Compound & Space group & Case & Functional & Remark & Result \\
\hline
Si$_{42}$C$_{10}$O$_{64}$ model of amorphous silicon oxycarbide containing 9 at.% carbon and no hydrogen & - & reaction Si-O + HF → Si-F + H-O of one molecule with one Si-O bond, at one 1.6 Å bond picked as typical, with the attacked Si bonded to 3 O and 1 C, and the leaving O to 2 Si at an angle of 131° to the bond & r2SCAN+rVV10 & barely checked against measurements; the glass is a bond-switching model; probably about 0.2 eV too low, to judge by coupled cluster on molecules; the attacked bond doesn't fully break; a higher saddle may lie on the way & transition-state energy (relative to the free gas and the empty glass) 1.06 eV; activation barrier (from the molecule's lowest state beside the bond) 1.48 eV \\
amorphous multicomponent oxide with In, Ga and Zn cations in a mole ratio of 10:1:1 & - & In atom (bonded to 6 O at 2.12 to 2.26 Å), defect-free, quenched sample 4 & r2SCAN with semicore states & such values missed their lab check, which had only other elements; a learned potential made the glass & quadrupole coupling C_Q of ¹¹⁵In -123 MHz \\
single Rh adatom on bare C54-TiSi2(001) & - & - & rev-vdW-DF2 & the same calculation in r2SCAN+rVV10 missed its lab check on metal adatoms; the adatom is metastable, as it's lower once it enters or rearranges the surface; the thin slab distorts; the surface is metastable, as it has a lower form & adsorption energy from the free atom (negative if bound) -6.639 eV \\
the reaction WCl6* + Zn* → WCl5* + ZnCl* on W(110) & - & - & rev-vdW-DF2 & this method missed its lab check; only an estimate, as no saddle converged & activation barrier from the separately adsorbed reactants 0.01 eV \\
hydroxylated α-Al$_{2}$O$_{3}$(0001) slab carrying 15.3 bridging OH groups per square nanometer of surface & - & Si atom (in C2H7OSi; bonded to O and 2 C, and to O of the surface) of the adsorbed product of the step O-SiMe2(NMe2)* + H2O → O-SiMe2(OH)* + HNMe2 (earlier: SiMe2(NMe2)2 binds at O-H and loses NMe2 as HNMe2), coverage 0.73 per nm² & PBEsol ΔSCF on r2SCAN+rVV10 geometries & its lab check passed, but had no case like this; the product may have lower forms & core-level Si 2p3/2 binding energy (from the vacuum level of the adsorbate-free surface, calibrated to one measured line) 105.36 eV \\
perovskite SrTiO3 & - & (001) film at -3% biaxial strain, space group I4cm, pseudocubic axes a ≤ b & GGA-PBEsol & not checked against measurements; the cell is polar, so this may be a frozen ferroelectric's response; omits the quantum motion that keeps real SrTiO3 non-polar & ionic polarization from formal charges 21.0 μC/cm² \\
antipolar orthorhombic (Pbca) Hf0.5Zr0.5O2 with Te on 6.25% of the cation sites & - & stress-free, one quasi-random Hf15Zr15Te2O64 cell & r²SCAN & not checked against measurements & energy relative to the polar Pca21 phase -1.5 meV per formula unit \\
amorphous multicomponent oxide with In, Ga and Zn cations in a mole ratio of 1:3:2 & - & In atom (bonded to 4 O and 1 H; to 5 O without the defect; 1.99 Å from the defect) at an O vacancy holding two H (charge +2; as one H on metal and a hydroxyl; the missing O was bonded to 2 In, 1 Ga and 1 Zn; nearest metals Ga at 1.7 Å, In at 2.2 Å, Zn at 2.6 Å, In at 2.7 Å and Ga at 3.7 Å) & LAK on r2SCAN geometries & such values missed their lab check, which had only other elements; a learned potential made the glass & quadrupole coupling C_Q of ¹¹⁵In -301 MHz \\
oxygen at an interstitial site near the junction of orthorhombic-phase HfO$_{2}$(100) and amorphous SiO$_{2}$ & - & 6.2 Å into the amorphous SiO2 from interface 2, bonded to 2 Si at charge 0, bonded to 2 Si at charge -2 & HSE & one site in one model & net spin moment (charge state 0) 0.00 μB; length of the O atom's shortest bond, to Si (charge state 0) 1.596 Å; intrinsic atomic orbital (IAO) charge of the O atom (charge state 0) -0.90 e \\
β-silicon nitride & - & Sn$_{Si}$, charge -1, spin 1/2, about Cs symmetry & PBEsol on HSE06 geometries & this charge is never the stable one & net spin on all the N atoms 0.55 electrons; net spin on all the Si atoms 0.08 electrons; net spin on all the Sn atoms 0.37 electrons \\
bcc Mo with interstitial O at its asymmetric 48.9° Σ51 grain boundary (1 $\bar{4}$ 0)/($\bar{1}$0 $\bar{2}$ 7) & - & site ranked 115 of 121 from the most stable by a learned potential, 0.81 solute atoms per nm² & r2SCAN + Landauer transport & this method missed its lab check on pure metals' clean boundaries & specific resistance added to the clean boundary's 0.036 fΩ m²; specific resistance 1.06 fΩ m²; mean electron reflection probability (incident from the (1 -4 0) grain) 57.2 %; mean electron reflection probability (incident from the (-10 -2 7) grain) 55.1 %; Landauer conductance per area 0.5320 ×10¹⁵ S/m² \\
tetragonal Ta$_{4}$N$_{5}$ & I4/m & - & r²SCAN & - & formation energy -1.26 eV per atom \\
single Ru atom on unsupported pristine single-layer graphene at 2% equibiaxial tensile strain & - & at the transition state for passing through & r2SCAN+rVV10 & the saddle is unconfirmed & distance from the sheet's mid-plane 0.15 Å; Bader charge of Ru 0.88 e; Hirshfeld moment of Ru 0.24 μB; net spin moment 0 μB; shortest Ru-C distance 1.91 Å; deformation energy of the sheet 13.42 eV \\
Pca21 Sr:ZrO$_{2}$ (6.25% Sr on the cation sublattice, 3.12% compensating V_O on the O sublattice, dopants filling adjacent (001) cation planes in sequence) & - & stress-free, Zr30Sr2O62 cell, uniform polarization reversal with oxygen crossing the cation planes, through Pbcm & HSE06 on r2SCAN+rVV10 geometries & not checked against measurements & switching barrier 157.4 meV per formula unit \\
reactant complex of the gas-phase oxidative addition Ir(EtCp) + CH3OH → IrH(CH3O)(EtCp) & - & triplet & PW6B95-D3(BJ)//ωB97X-D3(BJ) & not checked against measurements; strong spin-orbit coupling is left out & enthalpy at 298 K relative to the separated reactants -95.4 kJ/mol \\
dissociative electron ionisation of an isolated CHF=CF molecule into H⁺, neutral C$_{2}$F$_{2}$ and 2 outgoing electrons & - & parent molecule: 1,2-difluorovinyl radical & ωB97M-V//ωB97X-D3(BJ) & not checked against measurements & thermochemical threshold energy at 0 K 16.12 eV \\